| Compound | Space group | Functional | Result |
|---|---|---|---|
| Ti2WSi5Ge | C2 | DFT-r2SCAN | Ge–neighbour distance averaged over the 10 closest atoms 2.669 Å; Si–neighbour distance averaged over the 10 closest atoms 2.660 Å |
| monoclinic ZrW3GeSi4 | Cm, monoclinic | DFT-r2SCAN | Ge–neighbour distance averaged over the 10 closest atoms 2.736 Å; Zr–neighbour distance averaged over the 10 closest atoms 2.805 Å |
| BaSnGe2 | Cmcm | DFT (LDA) | Ge–neighbour distance averaged over the 10 closest atoms 3.138 Å |
| orthorhombic W3SiGe5 | Fmm2, orthorhombic | DFT-PBE | Ge–neighbour distance averaged over the 10 closest atoms 2.730 Å |
| monoclinic W2VGe6 | C2/m, monoclinic | DFT-PBEsol | Ge–neighbour distance averaged over the 10 closest atoms 2.703 Å |